Calculated properties

We ran PBEsol on ZnSiN2 (R-3m) (+1.5% uniaxial strain along [1-100]) and found that its unit cell dimension c is 14.85 Å, its density ρ is 5.858 g/cm^3, its average nearest-neighbor distance is 1.981 Å, its shortest Si nearest-neighbour distance is 1.912 Å, its longest Si bond length in the first coordination shell is 1.941 Å and its average Poisson strain is -0.288 %.